Crystal & Space group & System & Method & Remark & Result \\
\hline
bixbyite In2O3 & Ia-3 & Te on O's site, charge 0, atom: O with 4 In at 2.07 to 2.25 Å, 4.4 Å from the defect & r²SCAN & - & ground-state Bader charge of O -1.27 e; change in O Bader charge relative to the perfect crystal 0.02 e \\
surface ring cyclo[CH$_2$CH$_2$CH$_2$CHCH] on Si-terminated PtSi(011) (in the setting with b < a < c) & - & - & detailed balance with unit sticking on r2SCAN+rVV10//rev-vdW-DF2 & the same calculation in rev-vdW-DF2 missed its lab check on binding energies & log10 k$_{des}$ (s⁻¹) at 200 °C -4.2; log10 k$_{des}$ (s⁻¹) at 300 °C -0.3; log10 k$_{des}$ (s⁻¹) at 400 °C 2.4 \\
amorphous SiO$_2$ surface bearing 4.1 OH groups per nm² & - & reaction O-H* + RuCp2 → O-Ru(C5H5)* + CpH (RuCp2 = bis(cyclopentadienyl)ruthenium) at a full inhibitor layer of trimethoxy(propyl)silane (bound by Si(nPr)(OMe)3 + H* → SiC5H13O2* + CH4O; 2.8 per nm²), less one molecule per cell,, at a gas pressure of 10 Pa, in a 1.45 nm² simulation cell & transition-state theory on rev-vdW-DF2//r2SCAN+rVV10 & not checked against measurements; one patch of a glass that a learned potential made; the slab has a lower form; with estimated vibrations & Arrhenius E$_a$ of the reaction from the adsorbed state at 250 °C 2.53 eV; log10 of the surface reaction rate constant relative to the adsorbed state, k in s⁻¹, T = 250 °C -12.8; log10(k_−1/s⁻¹) for the reverse step at 250 °C 5.1; E$_A$ (Arrhenius) for volatile product desorption at 250 °C 0.81 eV; base-10 logarithm of the product desorption rate constant in s⁻¹ at 250 °C 10.2; lg of the reactive collision probability at the surface at 250 °C -23.8 \\
clean Ru(0001) & - & ordered monolayer of the thiol C11H24S (R-SH → RS* + ½ H2, R = undecyl), packing density 4.54 molecules/nm², 2 per supercell & optB88-vdW on rev-vdW-DF2 geometries & not checked against measurements; noisy by about 0.05 eV & work function of the surface without the monolayer 5.32 eV \\
aqueous conversion of [Ta(SO3)(OH)3(H2O)] (distorted octahedral, singlet, ligand bound by 2 O) to [Ta(SO3)(OH)3(H2O)2] (octahedral, singlet, ligand bound by 1 O) & - & balanced by liquid water; ligand, in any protonation state: sulfite & ωB97M-V/SMD//B3LYP-D4 with no outer waters & not checked against measurements & ΔG° at 25 °C 21.8 kJ mol⁻¹ \\
a free-standing (001) film of 6 cation layers cut from polar orthorhombic (Pca21) Hf0.5Zr0.5O2 & - & polar axis c, Hf and Zr in alternate planes, 1×2 cell, with 3 × (OH⁻ added on the positive face and H⁺ added on the negative face) per 53 Å² cell & r2SCAN+rVV10 & not checked against measurements & average cation–OH bond length for 2-fold coordinated OH on the negative polar surface 2.21 Å; mean Bader charge on OH bonded to 2 cations at the negative polar face -0.68 e \\
amorphous indium gallium zinc oxide with an atomic ratio of In:Ga:Zn = 1:3:6 & - & H atom (neighbours Ga at 1.60 Å (which has 3 O), Zn at 1.91 Å (3 O); nearest O at 2.45 and 2.60 Å) at interstitial H (charge -1; as H on metal; nearest metals Ga at 1.6 Å, Zn at 1.9 Å, Zn at 2.6 Å, Ga at 2.7 Å and Ga at 3.1 Å) & LAK on r2SCAN geometries & such values missed their lab check, which had only other elements; a learned potential made the glass; usually not the lowest form at this charge & ²H NMR quadrupolar coupling parameter C_Q 0.077 MHz; asymmetry parameter of the nuclear quadrupole interaction 0.04 \\
gaseous Si(OH)4 & - & name: tetrahydroxysilane & B2GP-PLYP-D3(BJ)//ωB97X-D3(BJ) & not checked against measurements & ionization energy without geometry relaxation 11.80 eV; adiabatic ionisation potential (AIP) 11.01 eV \\
gaseous CoCl2⁻ & - & triplet, anion of: cobalt dichloride & ωB97X-D3(BJ) & - & zero point energy (ZPE) 0.055 eV \\
*C$_2$H$_2$ → *CHC + *H on C54-TiSi$_2$(111) (Si-terminated) & - & - & rev-vdW-DF2 & - & length of the breaking C-H bond in the transition state 1.65 Å; modulus of the imaginary harmonic frequency of the transition structure on a rigid slab 918 1/cm; net Bader charge on the adsorbate in the activated complex -2.19 e; ZPE correction to E$_a$,fwd -0.15 eV \\
dissociative ionization of gaseous FeF$_2$(CO) to FeF$_2$⁺ + CO + 2e⁻ by electron impact & - & - & CCSD(T)//ωB97X-D3(BJ) & not checked against measurements & thermochemical onset at 0 K 11.16 eV \\
V_O defect in amorphous InGaZnO$_4$ generated with a cooling rate of 270 K/ps & - & site-averaged, O coordination: 2 In + 1 Ga + 1 Zn & r²SCAN & a learned potential made the glass; not checked against measurements & energy offset from the mean O site, q = +2 -0.03 eV \\
aqueous cleavage of the Si-O bond of Si(C2H5)(OH)2-OSiH3 (a cluster model of a low-k film or a silane's monolayer) by water (helped by H3PO4) & - & 3 added explicit waters, c(etchant) = 1 mol/L, along the associative path & B3LYP-D4/C-PCM & this method missed its lab check & free energy rise between the two structures that determine the ωB97M-V barrier (25 °C) 103.9 kJ mol⁻¹ \\
non-crystalline Ga$_2$O$_3$ & - & O atom (bonded to 3 Ga; 3.66 Å from the defect) at an O vacancy holding one H (charge +1; as H on metal; the missing O was bonded to 3 Ga; nearest metals Ga at 1.8 Å, Ga at 1.9 Å, Ga at 2.4 Å, Ga at 3.3 Å and Ga at 3.6 Å) & r²SCAN & not checked against measurements; a learned potential made the glass; without the cell's charged background, about 0.2 eV higher per unit of positive charge; with the core hole its sign may differ & O 1s BE shift (initial state only) vs. mean O BE of the defect-free film -0.34 eV; initial-state O 1s core-level binding energy shift relative to the same atom in the defect-free structure 0.01 eV \\
hydroxylated monoclinic HfO$_2$(-111) surface (2.3 terminal OH/nm², 2.3 bridging OH/nm²) & - & Cl atom (in Cl4Ta; bonded to Ta, and to Hf of the surface; Cl-Ta 2.49 Å, Cl-surface Hf 2.59 Å) of the adsorbed product of the step O-H* + TaCl5 → O-TaCl4* + HCl, surface concentration Γ = 0.76 nm⁻² & HSE06 ΔSCF on r2SCAN+rVV10 geometries & not checked against measurements; the product may have lower forms & Cl 2p3/2 binding energy minus the mean 2p3/2 binding energy of the inequivalent Cl atoms bonded to Ta in gaseous TaCl$_5$ -1.85 eV \\
reaction CH3NCH* → CH3NC* + H* on MnP-type RhSi(011) & - & - & non-spin-polarized r2SCAN+rVV10//rev-vdW-DF2 & the same calculation in rev-vdW-DF2 missed its lab check; these minima needn't be the lowest & E$_a$,fwd (from the adjacent pre-TS minimum) 1.319 eV; E$_{TS}$ − E(local minimum just after the TS) 0.200 eV \\
reaction Hhfac* → hfac* + H* on Ir(111) & - & Hhfac: hexafluoroacetylacetone (enol), hfac: hexafluoroacetylacetonate & harmonic transition-state theory on optB88-vdW//rev-vdW-DF2 & the same calculation in rev-vdW-DF2 missed its lab check on barriers & log10 k$_{fwd}$ (s⁻¹) at 200 °C 7.7; log10 k$_{fwd}$ (s⁻¹) at 300 °C 8.7; log10 k$_{fwd}$ (s⁻¹) at 400 °C 9.5; log10 k$_b$ (s⁻¹ per site, unit coverages) at 300 °C 7.5; log₁₀ of the surface reaction probability per collision from the gas phase at 300 °C 0.0 \\
Mo(110) slab with a p(2×1) array of O adatoms in threefold-coordinated hollows (½ monolayer) & - & Cl atom (bonded to 3 Mo of the surface; one of 2 alike) of reacted Cl2 (split into 2 × Cl (on Mo)), surface concentration Γ = 0.89 nm⁻² & r2SCAN ΔSCF on r2SCAN+rVV10 geometries & other products may be lower & Fermi-referenced Cl 2p3/2 XPS binding energy calibrated to a single measured peak 198.92 eV \\
hydroxylated (-111) face of monoclinic-phase ZrO$_2$ bearing 4.5 bridging OH groups per square nanometer & - & surface Zr atom (bonded to 6 O, and to Cl of the adsorbate; 1.7 Å below the adsorbate-free surface's top heavy atom) beside reacted Cl2 (split into Cl (on Zr) and ClHO (with OH from the slab, on Zr)), surface concentration Γ = 0.75 nm⁻² & r2SCAN+rVV10 & other products may be lower & shortest Zr–O bond length 2.05 Å; longest Zr–O bond length 2.26 Å; Zr–Cl bond length to the adsorbate 2.58 Å \\
Si2ON2 & Cmc21 & Zn on Si's site, with the pure elements as reservoirs & r2SCAN with HSE06 band edges & an unsure finite-size correction; not checked against measurements & ΔH$_f$ (E$_F$ = E$_{VBM}$ + E$_g$/2) 4.46 eV; lowest-formation-energy charge state at midgap -2 e \\
CoAl thermal ALD on Al/Co-terminated CoAl(110) with Co(Me-amd)2/purge/Al(CH$_3$)$_3$/purge cycles & - & doses: 10 Pa for 2 s then 100 Pa for 10 s, with 5 s purges, Me-amd: N,N'-dimethylacetamidinate & a mean-field microkinetic model on r2SCAN+rVV10//rev-vdW-DF2 (worse than guessing on published processes) & this model missed its lab check; the model has no sink for the precursor's carbon, so any that stays limits growth; the precursor may be bound too weakly, as this method favours another spin; the slab's lower magnetic state isn't used; the cycles deposit an excess of the co-reactant's metal, with solid C favoured; the co-reactant alone keeps depositing its own metal & net Al growth per cycle at 400 °C 27 atoms/nm²; net Co growth per cycle at 400 °C 0.00 atoms/nm² \\
aqueous SiF3-OSi(OH)3 & - & before any attack on the bond shown by the dash & B3LYP-D4/C-PCM & - & distance between the central Si and the leaving O 1.580 Å \\
gas-phase reaction WCl5 + cyclo[CH2SiH2CH2SiH2] → W(CH2SiH2CH2SiH2Cl)Cl4 & - & second reactant: a molecular model of a carbosilane ring of two Si; surface modeled: a low-k organosilicate & ωB97X-D3(BJ) (ωB97X-V for some structures) & - & activation entropy ΔS‡ at 298 K and 1 bar for the doublet pathway from isolated reactants -177.8 J/(mol K); vibrational zero-point component of Δ‡H on the doublet PES referenced to the separated reactants 3.8 kJ mol⁻¹ \\
isolated neutral B–Ta atom pair & - & lowest state identified, negative values mean the tantalum end is negative & scalar-relativistic r2SCAN & - & dipole at 1.6 Å internuclear separation 3.02 D; dipole at 1.8 Å internuclear separation 3.24 D \\